{"formula": "GaN(0001) contacted by VH2", "xc": "DFT (r2SCAN)", "interface energy per unit area [J/m^2]": 1.48}